Calculated properties

a Si vacancy near the interface of Si4O5N2 on Si(001) (1.0 Å into the Si from interface 1, at a site bonded to 1 O + 3 Si) was studied in HISS (remark: one site in one model; a nearby site is lower; a lower state of another sort isn't counted; not converged with the cell's size; the same calculation in HSE06 missed its lab check), where its disproportionation energy U_eff for 2 D^q → D^(q+1) + D^(q−1), q = -1 equals 0.36 eV.
interstitial O near SiO2-covered polar faces of GaN (5.1 Å into the GaN from interface 2, the N face, (000-1), of GaN against SiO2, bonded to 4 Ga at charge +2, bonded to 3 Ga at charge -2) was studied in HISS (remark: one site in one model; includes a wider rearrangement of the stack; the defect moves or rebonds away from this site; the same calculation in HSE06 missed its lab check), where its disproportionation energy U_eff for 2 D^q → D^(q+1) + D^(q−1), q = +1 equals 0.11 eV and its disproportionation energy U_eff for 2 D^q → D^(q+1) + D^(q−1), q = 0 equals 1.89 eV.